Calculated properties

crystal; symmetry; system; functional; remark; result
Cu₃SeCl₂; Imm2; -; DFT (r2SCAN); -; B_0 55 GPa
MoSnSb; P4/mbm; -; DFT (r2SCAN); -; average volume per atom 20.8 Å³/atom
RuPdAl₂; Pmma; -; DFT (r2SCAN); -; magnetic moment per atom 0.00 μ_B/atom
HgIr2Se4; P21/m; -; hybrid DFT (HSE06); -; "theoretical minimum direct band gap 0.90 eV; theoretical band gap including spin-orbit coupling 0.87 eV"
MgHf₆N₃S₆; P3̄1m; -; DFT (r2SCAN); -; "density ρ 8.22 g cm⁻³; energy above the lowest-energy combination of other phases 61 meV per atom; cohesive energy of the solid 6.28 eV/atom; density of states at the Fermi level 0.17 per eV per atom"
W4CoB4; C2/m; interstitial H; DFT (r2SCAN); in a cell of 27 atoms; "single-atom hydrogen binding energy in the host -1.31 eV; effective volume of one added hydrogen atom 2.5 Å3"
V₂Mo₂C₃; C2/m; (201) face; DFT (r2SCAN); -; work function 4.01 eV
BaPtAl; R3̄m; -; r2SCAN+rVV10; -; theoretical band-gap energy 0.00 eV